AgCo2Ir in P3m1 by PET-OMat-S (machine-learned potential) (remark: without LO-TO splitting) => highest zone-center phonon 282 cm⁻¹
SnO (stannous oxide), 2D sheet, biaxially strained in plane by -1% by PET-OMAD-S (machine-learned potential) (remark: doubtful: it relaxed to a cell whose proportions differ from the given one's by over 8%; without LO-TO splitting) => highest zone-center phonon 564 cm⁻¹
δ1-molybdenum mononitride, (0001) plane strained biaxially by +3% by LDA (remark: without LO-TO splitting) => highest zone-center phonon 485 cm⁻¹
Sn2CO2 in I-4m2 by PBE+D3(BJ) (remark: without LO-TO splitting) => highest zone-center phonon 630 cm⁻¹